Calculated properties

When the elementary step Ti(NH$_{2}$)Cl$_{2}$* → TiCl$_{2}$* + NH$_{2}$* on TiN(100) with mixed N/Ti termination is calculated with rev-vdW-DF2, the transition-state Ti–N bond length for the bond being broken is 3.01 Å, the imaginary frequency of the transition state (magnitude, rigid slab) is 131 cm^-1, the net Bader charge of the adsorbate at the transition state is -0.61 e and the ZPE(TS) − ZPE(reactant state) is -0.01 eV.